Formula & Space group & Method & Heat of formation [eV/atom] \\
\hline
Zr$_2$V$_2$C$_3$ (zirconium vanadium carbide) & R3m & DFT-r2SCAN & -0.63 \\